First-principles data

Ca₂Pd₆As₃ (calcium palladium arsenide) [P6̄2m] by r²SCAN+SOC -> mean density of states in a window of roughly ±0.4 eV centred on E_F 0.322 states/eV per atom
CaIr₂B₂ (calcium iridium boride) [Fddd], (010) facet, d_slab = 4.6 Å by rMS-RPBEl (remark: doubtful) -> mean density of states in a window of roughly ±0.2 eV centred on E_F 0.356 states/eV per atom
(001) HfPo surface [Fm3̄m], d_slab = 5.9 Å by DFT-PBEsol -> surface formation energy -0.40 J/m2
Ti₄CuGaN₂ (titanium copper gallium nitride) [P6̄m2], copper-site cobalt, site fraction 1/4 by DFT-PBEsol -> substitutional energy 0.03 eV